Compound, Case, Functional, Remark, Result
clean InP(001)-2×4 with mixed dimers, "reaction Bi(CH3)3(g) → Bi(CH3)2* + CH3* (dissociative adsorption; Bi(CH3)2 goes to the In atom and CH3 to the P atom) at the two atoms of one dimer (bare In and bare P), simulation box cross-sectional area: 2.77 nm2", r²SCAN+rVV10, charges from the smooth valence density, Bader charge of the reacting In atom at the transition state 0.30 e; Bader charge of the reacting P atom at the transition state -0.73 e; Bader charge of the reacting Bi atom at the transition state 0.67 e; Bader charge of the reacting C atom at the transition state -0.15 e
clean InN(10-10), "reaction N2H4(g) → N2H3* + H* (dissociative adsorption; N2H3 goes to the In atom and H to the N atom) at two top atoms that face each other across a trough (bare In and bare N), 1.61 nm² cell", r²SCAN+rVV10, -, Bader charge of the reacting In atom at the transition state 1.53 e; Bader charge of the reacting H atom at the transition state 0.49 e
bare InAs(110), "etch step (*As)2(*AsH)InBr → the surface without it + InBr(g) (InBr leaving; once the site has reacted with 1 HBr), 1.57 nm² cell", r²SCAN+rVV10, the saddle covers only part of the step, Bader charge of the reacting In atom at the transition state 0.87 e